Sc$_3$RhIn$_3$Si$_2$ (P$\bar{6}$2m) / r2SCAN meta-GGA / ρλ figure of merit along the worst transport axis: 31.7 ×10⁻¹⁶ Ω m²
La$_2$Pt$_4$Zn$_3$Ga (P$\bar{4}$m2) / r2SCAN meta-GGA / ρλ figure of merit along the worst transport axis: 25.2 ×10⁻¹⁶ Ω m²